* Mg$_{2}$GeO$_{4}$(111) with an Au(111) overlayer: r2SCAN+rVV10 (remark: this method failed a lab check: work of separation) work per unit area to separate the interface into two free surfaces 1.40 J/m2
* HfO$_{2}$(011) (Pbca) with a Ta$_{2}$O$_{5}$(100) overlayer: r2SCAN+rVV10 work per unit area to separate the interface into two free surfaces 1.97 J/m2, shortest film–substrate distance 2.02 Å, interface dipole 0.947 eV
* interface between Cr(110) and SrO-terminated SrTiO$_{3}$(001): r2SCAN+rVV10 with HSE06 band edges Φ$_{Bn}$ 0.321 eV
* SnS/PdS$_{2}$ vdW heterojunction: r2SCAN+rVV10 with HSE06 band edges CBO (SnS relative to PdS$_{2}$) 0.901 eV
* CaCO$_{3}$(0001) with a MoSe$_{2}$(0001) overlayer: r2SCAN+rVV10 with HSE06 band edges VBO (MoSe$_{2}$ relative to CaCO$_{3}$) 1.88 eV, CBO (MoSe$_{2}$ relative to CaCO$_{3}$) -3.85 eV
* P42/mnm MnO2(110) on I-42d AgGaSe2(101): r2SCAN+rVV10 with HSE06 band edges VBO (MnO$_{2}$ relative to AgGaSe$_{2}$) -1.22 eV, CBO (MnO$_{2}$ relative to AgGaSe$_{2}$) -0.834 eV
* GaAs(110) with a rock-salt NbN(100) overlayer: r2SCAN+rVV10 (remark: this method failed a lab check: work of separation) work per unit area to separate the interface into two free surfaces 1.17 J/m2
* LaMg(100) with a Hf(0001) overlayer, fit 4: r2SCAN+rVV10 work per unit area to separate the interface into two free surfaces 2.35 J/m2, shortest film–substrate distance 2.99 Å, contact potential difference 2.12 eV